According to r2SCAN, orthorhombic PtPdSi<sub>2</sub> (Pmn2<sub>1</sub>) (-3% uniaxial strain along [100]) has a N(E) within ~0.2 eV of E<sub>F</sub> of 0.269 states/eV per atom, an elastic strain energy of 4.679 meV atom⁻¹ and a stress along the uniaxial loading direction (positive for tension) of -3.255 GPa.

According to r2SCAN, CaFe2S4 (I41/amd) (at 9 GPa) has a magnetic moment of 0.00 Bohr magnetons per atom.

At the PET-OMat-S (machine-learned potential) level, InPtZn (Imma) (+2.4% uniaxial strain along [001]) shows a V/N of 17.8 Å³ per atom.

According to PW91, orthorhombic Nb<sub>2</sub>CN (Pmmn) (+2% uniaxial strain along [001], other dimensions held) has a N(E) within ~0.2 eV of E<sub>F</sub> of 0.423 states/eV per atom.

According to PBEsol, OsNi2Si (Fm-3m) (on the lattice of MnNi2Si) (remark: without LO-TO splitting) has a highest Γ-point phonon frequency of 266 cm⁻¹.

At the PET-OMat-S (machine-learned potential) level, tetragonal Ta<sub>2</sub>MoC<sub>3</sub> (I4/mmm) shows a frequency of the lowest Γ-point optical mode (negative values denote imaginary frequencies) of 108.9 cm⁻¹.

At the HSE06 level, rhombohedral ordered Ge<sub>0.1</sub>Si<sub>0.9</sub> (R3m) shows a theoretical lowest direct bandgap of 2.020 eV.

According to GFN1-xTB (tight binding), orthorhombic ordered Sn<sub>0.5</sub>Si<sub>0.5</sub> (Pmma) (-1% biaxial strain in the (010) plane) has an elastic strain energy of 1.625 meV atom⁻¹ and a mean in-plane stress σ<sub>∥</sub> (positive = tensile) of -0.965 GPa.